Calculations on Li2KInF6 [Fm-3m] with PBEsol yield an energy of formation of -2.37 eV per atom.
With MACE-MPA-0 (machine-learned potential), we obtain for RbYTe2 [P63/mmc] an energy of formation of -1.43 eV per atom.
With r2SCAN+D3(BJ), we obtain for InB6As7 [Fmm2] (remark: doubtful: it includes the strain energy of another functional's geometry) an energy of formation of 0.40 eV per atom.
Calculations on TlSe-type InTlTe2 [I4/mcm] with PET-MAD-S 1.6 (machine-learned potential) yield an energy of formation of -0.20 eV per atom.
Calculations on PbSi3C2Ge2 [Cm] with PBEsol (remark: doubtful: it includes the strain energy of another functional's geometry) yield an energy of formation of 0.26 eV per atom.
Calculations on γ-Ag3SI with PBE yield an energy of formation of -0.13 eV per atom.
Calculations on BAlNP [Pmc2_1] with r2SCAN+D3(BJ) (remark: doubtful: it includes the strain energy of another functional's geometry) yield an energy of formation of -0.71 eV per atom.
Calculations on Eu2SmGa11 [C2/m] with PBE+U yield an energy of formation of -0.42 eV per atom.
With PBE, we obtain for GaNiO3 [R-3] (remark: not the ground state; doubtful: it includes the strain energy of another functional's geometry) an energy of formation of -1.15 eV per atom.
With PET-OMat-S (machine-learned potential), we obtain for YGaN2 [Pmc2_1] an energy of formation of -0.96 eV per atom.
Calculations on In2Ga [Cmcm] with LDA yield an energy of formation of 0.05 eV per atom.
With PBEsol, we obtain for Ga2AlP2N [P3m1] an energy of formation of -0.37 eV per atom.
Calculations on TiSi2C3 [I-4m2] with PBE yield an energy of formation of -0.13 eV per atom.
With LDA, we obtain for Na2Bi2O3Se [Imm2] (remark: doubtful: it includes the strain energy of another functional's geometry) an energy of formation of -1.23 eV per atom.
Calculations on Tm2Ni5B4 [Fmmm] with PBE yield an energy of formation of -0.45 eV per atom.
With PET-OMAD-S (machine-learned potential), we obtain for Ti4VC5 [R-3m] an energy of formation of -0.86 eV per atom.
With MACE-MPA-0 (machine-learned potential), we obtain for GePbCSn [P3m1] (remark: doubtful: it includes the strain energy of another functional's geometry) an energy of formation of 0.70 eV per atom.
Calculations on KLaF4 [P-6m2] with SevenNet-0 (machine-learned potential) yield an energy of formation of -3.48 eV per atom.
Calculations on Ni2PdCuSn4 [P2/m] with PBE (remark: doubtful: it includes the strain energy of another functional's geometry) yield an energy of formation of -0.25 eV per atom.
With LDA, we obtain for ordered Mg0.75Cd0.25O [Cm] an energy of formation of -2.64 eV per atom.
With SevenNet-0 (machine-learned potential), we obtain for Cs2SiF6 [Fm-3m] an energy of formation of -3.14 eV per atom. In experiments on it, the formation enthalpy is -2801 kJ/mol (298 K).
Calculations on ordered Mg0.6Zn0.4O [R-3m] with r2SCAN+rVV10 yield an energy of formation of -2.45 eV per atom.
Calculations on LiTlCl3 [Fm-3m] with PBE (remark: doubtful: it includes the strain energy of another functional's geometry) yield an energy of formation of -0.91 eV per atom.
Calculations on GeSiCSn [P3m1] with PBEsol (remark: doubtful: it includes the strain energy of another functional's geometry) yield an energy of formation of 0.40 eV per atom.